Computed values

formula  symmetry  theory  result
Rh₂PdSn  I4/mmm, no. 139  r²SCAN  average Bader volume of Rh 15.9 Å3; average Bader volume of Pd 15.2 Å3; average Bader volume of Sn 14.8 Å3
Nb3Ru2Ir  Cmmm  r²SCAN  average Nb Bader charge 1.17 e; average Ru Bader charge -1.05 e; average Ir Bader charge -1.41 e